{"compound": "ordered Mg₀.₅Cd₀.₅S₀.₅Se₀.₅", "space_group": "P3m1", "method": "PBEsol", "mean electronic relative permittivity": 5.573, "long-wavelength refractive index (mean over directions)": 2.361}
{"compound": "NbWMo", "space_group": "Cmcm", "method": "PBE", "lattice constant a [Å]": 3.205, "lattice constant b [Å]": 13.61, "lattice constant c [Å]": 4.555, "density [g/cm³]": 12.47, "mean distance to the nearest neighbour [Å]": 2.743, "shortest distance between two atoms [Å]": 2.722}
{"compound": "wurtzite ZnTe", "space_group": "P63mc", "system": "(10-10) surface, 11.3 Å film", "measured": "ZnTe (zincblende, F-43m): electron affinity = 3.53 eV (300 K)", "method": "HSE06@PBE", "electron affinity [eV]": 3.30}
{"compound": "(110)-oriented ordered Ge₀.₅Si₀.₅O₂ surface", "space_group": "C222₁", "system": "film 10.0 angstroms in thickness", "method": "SevenNet-0+D3(BJ) (machine-learned potential)", "surface energy [J/m2]": 1.21}